{"formula": "Pca2_1 HfO₂ (101) slab in vacuum (8 cation layers)", "case": "bulk P ∥ c, 1×2 cell, 3 × [OH⁻(ads) on the +P face, H⁺(ads) on the −P face] per 73 Å² cell", "xc": "one-shot HSE06 on r2SCAN+rVV10 orbitals and geometries", "remark": "not checked against measurements", "E(parent bulk) − E(monoclinic P21/c bulk) [meV per cation]": 71.9}
{"formula": "free-standing (110) slab of tetragonal (P42/nmc) Hf₀.₅Zr₀.₅O₂ with 6 cation layers", "case": "indices defined for lattice constants 3.6, 3.6, 5.2 Å, hafnium and zirconium occupying alternate planes, double-sided adsorption with 2 H₂O per side in a 26 Å² cell", "xc": "one-shot HSE06 on r2SCAN+rVV10 orbitals and geometries", "remark": "not checked against measurements", "E(parent bulk) − E(monoclinic P21/c bulk) [meV per cation]": 125.9}
{"formula": "free-standing (112) slab of tetragonal (P42/nmc) ZrO₂ with 8 cation layers", "case": "Miller indices referred to a 3.6 × 3.6 × 5.2 Å cell, 2 H₂O adsorbed per 37 Å² surface cell on each side", "xc": "one-shot HSE06 on r2SCAN+rVV10 orbitals and geometries", "remark": "not checked against measurements", "E(parent bulk) − E(monoclinic P21/c bulk) [meV per cation]": 96.6}